DFT results

At the optB88-vdW//r2SCAN+rVV10 level, the reaction Si-H* + MoOCl4 → Si-MoOCl3* + HCl on 4H-SiC(0001):H (one Si–H bond per topmost Si) (in-plane cell area 0.98 nm²) (remark: not checked against measurements; on the hexagonally stacked one of this polytype's two terraces; the product isn't quite the equation's) shows a ΔE_rxn (separated reactants → separated products) of 1.69 eV.